Calculated properties

clean Cu(111), surface Cu atom (bonded to 9 Cu, and to O of the adsorbate; 0.1 Å above the adsorbate-free surface's top heavy atom; one of 3 alike) beside intact adsorbed Ti(OiPr)4, coverage 0.67 per nm² by r2SCAN ΔSCF on r2SCAN+rVV10 geometries (remark: its lab check passed, but had no case like this) -> EB(Cu 2p3/2) (EF = 0, calibrated to one experimental line) 932.55 eV, Cu 2p3/2 binding energy shift relative to the substrate peak -0.25 eV, Cu 2p3/2 BE shift from the substrate line (initial-state part only) -0.32 eV, final-state (screening) contribution to the Cu 2p3/2 binding energy shift from the substrate line 0.07 eV